| Compound | Space group | Case | Theory | Result | observed |
|---|---|---|---|---|---|
| Ge3Sn6C | R3m | - | r²SCAN+SOC | average volume per atom 27.5 A^3/atom | - |
| rock-salt CdS | Fm-3m | +3% biaxial strain in the (111) plane, other dimensions held | SCAN0 | theoretical bandgap energy 2.09 eV | unstrained CdS (hexagonal (greenockite)): band gap 2.42 eV (direct) |